Calculated properties

According to PBEsol, Pd_Ni (site 2 of 2) in CoPt4Ni2Cu (P4mm) (12.5% Pd) has a mean density of states in a window of roughly ±0.4 eV centred on EF of 1.218 states/eV per atom, a degree of spin polarisation around EF of -33.45 %, a total spin magnetic moment of the cell of 17.43 μ_B and a largest on-site spin moment of 1.954 μ_B.
At the HSE06 level, Ta3Pd7Au2 (I4/mmm) shows a mean density of states in a window of roughly ±0.4 eV centred on EF of 0.365 states/eV per atom.
According to HISS, SrLaCoH6 (F-43m) has a mean density of states in a window of roughly ±0.4 eV centred on EF of 0.002 states/eV per atom and a largest on-site spin moment of 1.673 μ_B.
According to HSE06, Ge substituting for Al (next to 6 Al, 2 Cu, 1 Mo and 3 W) in W3MoCu2Al10 (P4/mmm) (1 in 20) has a mean density of states in a window of roughly ±0.4 eV centred on EF of 0.129 states/eV per atom.
According to r²SCAN+SOC, neutral Pt_Rh (site 1 of 2) in RuRh2Pt (I-4m2) (32-atom cell) has a mean density of states in a window of roughly ±0.4 eV centred on EF of 1.175 states/eV per atom.
At the PBEsol level, Ag_Ni (next to 6 Co, 4 Cr and 2 Ni) in Cr2Co3Ni3 (Pmmm) (1 in 12) (remark: doubtful) shows a mean density of states in a window of roughly ±0.4 eV centred on EF of 1.175 states/eV per atom, a degree of spin polarisation around EF of 67.13 %, a total spin magnetic moment of the cell of 6.001 μ_B and a largest on-site spin moment of 1.998 μ_B.
At the SOGGA level, Ag2MnGeTe4 (I-42m) shows a mean density of states in a window of roughly ±0.4 eV centred on EF of 0.335 states/eV per atom, a degree of spin polarisation around EF of 13.28 % and a largest on-site spin moment of 3.879 μ_B.
According to PBEsol, neutral Vac_Fe (6-fold site) in YTi2Fe9 (R-3m) (36-atom cell) (remark: doubtful: it relaxed to a cell whose proportions differ from the given one's by over 8%) has a mean density of states in a window of roughly ±0.4 eV centred on EF of 1.010 states/eV per atom, a degree of spin polarisation around EF of -5.34 %, a total spin magnetic moment of the cell of 38.44 μ_B and a largest on-site spin moment of 2.195 μ_B.
According to MS-PBEl, TaNbNi2Pt2 (Pmm2) has a mean density of states in a window of roughly ±0.4 eV centred on EF of 0.649 states/eV per atom.
At the r2SCAN level, Ta_Y (12-fold site) in Y4RuIr (C2/c) (1 in 16) shows a mean density of states in a window of roughly ±0.4 eV centred on EF of 0.785 states/eV per atom.
According to optB88-vdW, Au substituting for Co in TaCoNiSi3 (R3m) (1 in 4) (remark: doubtful: the average over energy may be far from the value at the Fermi level itself, and can even change the other way) has a mean density of states in a window of roughly ±0.4 eV centred on EF of 0.352 states/eV per atom.
At the r2SCAN level, Ge_Si in SrAl3Si (I4mm) (1 in 5) shows a mean density of states in a window of roughly ±0.4 eV centred on EF of 0.371 states/eV per atom.
At the revTPSS level, Ga3Al5N7As (Cm) shows a mean density of states in a window of roughly ±0.4 eV centred on EF of 0.032 states/eV per atom.
According to HSE06, Pb substituting for Sb in Sc2Ti2BiSb (I4mm) (1 in 5) has a mean density of states in a window of roughly ±0.4 eV centred on EF of 0.856 states/eV per atom.
According to PBEsol, neutral Va_Ga in VIrCoGa (F-43m) (32-atom cell) has a mean density of states in a window of roughly ±0.4 eV centred on EF of 0.710 states/eV per atom, a degree of spin polarisation around EF of 55.93 %, a total spin magnetic moment of the cell of 12.97 μ_B and a largest on-site spin moment of 1.204 μ_B.
At the PBEsol level, neutral Vac_C (next to 3 Hf and 3 Zr) in Hf3ZrC2Sn2 (P3m1) (32-atom cell) shows a mean density of states in a window of roughly ±0.4 eV centred on EF of 0.430 states/eV per atom.